Li4SrBi2 [R-3m] by r2SCAN shifted to the HSE06 gap+SOC -> long-wavelength limit of the optical refractive index n_∞ 3.20, clamped-ion dielectric permittivity ε(∞) 10.2, refractive index at 589 nm 4.36, birefringence Δn at long wavelengths 0.115, 589 nm birefringence 0.005, direct absorption onset at α = 1 μm⁻¹ 1.00 eV
YMnInSe3 [Cmcm] by r2SCAN+rVV10 shifted to the HSE06 gap -> long-wavelength limit of the optical refractive index n_∞ 2.81, clamped-ion dielectric permittivity ε(∞) 7.92, refractive index at 589 nm 3.28, birefringence Δn at long wavelengths 0.062, 589 nm birefringence 0.060, direct absorption onset at α = 1 μm⁻¹ 2.18 eV
silver rhodium selenide AgRhSe₂ [P6₃/mmc, #194] by r2SCAN shifted to the HSE06 gap -> long-wavelength limit of the optical refractive index n_∞ 3.45, clamped-ion dielectric permittivity ε(∞) 11.9, refractive index at 589 nm 4.30, birefringence Δn at long wavelengths 0.053, 589 nm birefringence 0.943, direct absorption onset at α = 1 μm⁻¹ 1.55 eV
BIT (Bi₄Ti₃O₁₂) [Pc, #7] by r2SCAN shifted to the HSE06 gap -> long-wavelength limit of the optical refractive index n_∞ 2.38, clamped-ion dielectric permittivity ε(∞) 5.65, refractive index at 589 nm 2.46, birefringence Δn at long wavelengths 0.058, 589 nm birefringence 0.068, V-number 23 [measured: Bi4Ti3O12 (phase not stated): refractive index 2.6725 (at 589 nm)]
TlZn4Sb3O12 [R3] by r2SCAN shifted to the HSE06 gap -> long-wavelength limit of the optical refractive index n_∞ 1.98, clamped-ion dielectric permittivity ε(∞) 3.94, refractive index at 589 nm 2.04, birefringence Δn at long wavelengths 0.004, 589 nm birefringence 0.004, V-number 25
MnO(SO₄) [C2/c, #15] by r2SCAN+U shifted to the HSE06 gap -> long-wavelength limit of the optical refractive index n_∞ 2.19, clamped-ion dielectric permittivity ε(∞) 4.81, refractive index at 589 nm 2.42, birefringence Δn at long wavelengths 0.443, 589 nm birefringence 0.503, direct absorption onset at α = 1 μm⁻¹ 2.19 eV
tantalum vanadium iridium germanide TaVIr₂Ge₂ [Pm, #6] by r2SCAN shifted to the HSE06 gap -> long-wavelength limit of the optical refractive index n_∞ 4.18, clamped-ion dielectric permittivity ε(∞) 17.5, refractive index at 589 nm 5.78, birefringence Δn at long wavelengths 0.035, 589 nm birefringence 0.288, direct absorption onset at α = 1 μm⁻¹ 1.89 eV
Rb2Na3CuAs2 [P63/mmc] by r2SCAN+rVV10 shifted to the HSE06 gap -> long-wavelength limit of the optical refractive index n_∞ 2.54, clamped-ion dielectric permittivity ε(∞) 6.47, refractive index at 589 nm 3.28, birefringence Δn at long wavelengths 0.443, 589 nm birefringence 1.555, direct absorption onset at α = 1 μm⁻¹ 1.48 eV
lithium thallium copper telluride LiTl₂CuTe₂ [Ibam, #72] by r2SCAN+rVV10 shifted to the HSE06 gap -> long-wavelength limit of the optical refractive index n_∞ 3.41, clamped-ion dielectric permittivity ε(∞) 11.6, refractive index at 589 nm 4.39, birefringence Δn at long wavelengths 0.116, 589 nm birefringence 0.525, direct absorption onset at α = 1 μm⁻¹ 1.70 eV
barium indium oxide Ba₄In₂O₇ [Cmcm, #63] by r2SCAN+rVV10 shifted to the HSE06 gap -> long-wavelength limit of the optical refractive index n_∞ 1.97, clamped-ion dielectric permittivity ε(∞) 3.86, refractive index at 589 nm 2.02, birefringence Δn at long wavelengths 0.038, 589 nm birefringence 0.046, V-number 20
nickel titanium trioxide (NiTiO₃) [P1, #1] by r2SCAN+U shifted to the HSE06 gap -> long-wavelength limit of the optical refractive index n_∞ 2.26, clamped-ion dielectric permittivity ε(∞) 5.13, refractive index at 589 nm 2.35, birefringence Δn at long wavelengths 0.087, 589 nm birefringence 0.095, V-number 20
francium sodium gallium phosphide Fr₂NaGaP₂ [Ibam, #72] by r2SCAN+rVV10 shifted to the HSE06 gap -> long-wavelength limit of the optical refractive index n_∞ 2.66, clamped-ion dielectric permittivity ε(∞) 7.09, refractive index at 589 nm 3.17, birefringence Δn at long wavelengths 0.152, 589 nm birefringence 0.233, direct absorption onset at α = 1 μm⁻¹ 1.93 eV
Ba₂LuS₃Br [P4/nmm, #129] by r2SCAN+rVV10 shifted to the HSE06 gap -> long-wavelength limit of the optical refractive index n_∞ 2.15, clamped-ion dielectric permittivity ε(∞) 4.61, refractive index at 589 nm 2.24, birefringence Δn at long wavelengths 0.007, 589 nm birefringence 0.019, V-number 17
barium hexaselenodiphosphate(IV) (Ba₂P₂Se₆) [R-3, #148] by r2SCAN+rVV10 shifted to the HSE06 gap -> long-wavelength limit of the optical refractive index n_∞ 2.53, clamped-ion dielectric permittivity ε(∞) 6.39, refractive index at 589 nm 2.74, birefringence Δn at long wavelengths 0.301, 589 nm birefringence 0.391, direct absorption onset at α = 1 μm⁻¹ 2.49 eV
rubidium lead tin chloride Rb₃PbSn₂Cl₉ [P-3m1, #164] by r2SCAN shifted to the HSE06 gap+SOC -> long-wavelength limit of the optical refractive index n_∞ 2.14, clamped-ion dielectric permittivity ε(∞) 4.58, refractive index at 589 nm 2.47, birefringence Δn at long wavelengths 0.019, 589 nm birefringence 0.076, direct absorption onset at α = 1 μm⁻¹ 1.17 eV
CsFePO₄·6H₂O [P1, #1] by r2SCAN+U shifted to the HSE06 gap -> long-wavelength limit of the optical refractive index n_∞ 1.54, clamped-ion dielectric permittivity ε(∞) 2.36, refractive index at 589 nm 1.55, birefringence Δn at long wavelengths 0.009, 589 nm birefringence 0.009, V-number 67